DFT results

At the DFT-PBEsol level, Pd2GeSi [Pmc21] (-1% uniaxial strain along [001]) (remark: doubtful) shows a density of states within about 0.2 eV of the Fermi level of 0.245 states/eV per atom.